Simulation summary

According to DFT-PBEsol, the (100) surface of Sr2CuWO6 (I4/m) (8.0 Å film) has a work function Φ of 5.4 eV. According to TM, a neutral Sb monovacancy (V_Sb) in PtSbS (P2_13, No. 198) (24-atom simulation cell, with respect to the elemental phases) (remark: doubtful: it includes the strain energy of another functional's geometry) has a defect formation enthalpy ΔHf of 2.4 eV.